crystal, symmetry, functional, result
SnGeSe2, "Pmc21, no. 26", r²SCAN with spin–orbit coupling, spin splitting ΔE_VB 78 meV; CB spin splitting 20 meV
C13H9Fe2NO6S, "P-1, no. 2", r²SCAN with spin–orbit coupling, spin splitting ΔE_VB 0.00 meV; spin-splitting parameter α of the valence band 0.00 eV Å; CB spin splitting 0.00 meV; conduction-band spin-splitting coefficient α 0.00 eV Å
La2ZnPdO6, R-3, r²SCAN with spin–orbit coupling, spin splitting ΔE_VB 0.00 meV; spin-splitting parameter α of the valence band 0.00 eV Å; CB spin splitting 0.00 meV; conduction-band spin-splitting coefficient α 0.00 eV Å
CaMg2SnCl8, P2/m, r²SCAN with spin–orbit coupling, spin splitting ΔE_VB 0.00 meV; spin-splitting parameter α of the valence band 0.00 eV Å; CB spin splitting 0.00 meV; conduction-band spin-splitting coefficient α 0.00 eV Å
Ba3PbBr8, "I4/mmm, no. 139", r²SCAN with spin–orbit coupling, spin splitting ΔE_VB 0.00 meV; spin-splitting parameter α of the valence band 0.00 eV Å; CB spin splitting 0.00 meV; conduction-band spin-splitting coefficient α 0.00 eV Å
CsGa(SeO4)2, "C2/m, no. 12", r²SCAN with spin–orbit coupling, spin splitting ΔE_VB 0.00 meV; spin-splitting parameter α of the valence band 0.00 eV Å; CB spin splitting 0.00 meV; conduction-band spin-splitting coefficient α 0.00 eV Å
C4H2N4S4, "C2/c, no. 15", r²SCAN with spin–orbit coupling, spin splitting ΔE_VB 0.00 meV; spin-splitting parameter α of the valence band 0.00 eV Å; CB spin splitting 0.00 meV; conduction-band spin-splitting coefficient α 0.00 eV Å
Rb3K2AuBi2, R-3m, r²SCAN with spin–orbit coupling, spin splitting ΔE_VB 0.00 meV; spin-splitting parameter α of the valence band 0.00 eV Å; CB spin splitting 0.00 meV; conduction-band spin-splitting coefficient α 0.00 eV Å
H2SO5, Pbca, r²SCAN with spin–orbit coupling, spin splitting ΔE_VB 0.00 meV; spin-splitting parameter α of the valence band 0.00 eV Å; CB spin splitting 0.00 meV; conduction-band spin-splitting coefficient α 0.00 eV Å
Pb2ZrTiO6, "Cc, no. 9", r²SCAN with spin–orbit coupling, spin splitting ΔE_VB 12 meV; spin-splitting parameter α of the valence band 0.38 eV Å; CB spin splitting 0.00 meV; conduction-band spin-splitting coefficient α 0.09 eV Å
Li2In(HPO4)(PO4), "P21, no. 4", r²SCAN with spin–orbit coupling, spin splitting ΔE_VB 0.00 meV; CB spin splitting 0.00 meV
RbPaOBr4, "C2/m, no. 12", r²SCAN with spin–orbit coupling, spin splitting ΔE_VB 0.00 meV; spin-splitting parameter α of the valence band 0.00 eV Å; CB spin splitting 0.00 meV; conduction-band spin-splitting coefficient α 0.00 eV Å